HSE06 gives Sr4SiGeF16 in C2/m, monoclinic an excess enthalpy over a mechanical mixture of C2/m Sr2SiF8 and C2/m Sr2GeF8 of 1.143 meV atom⁻¹.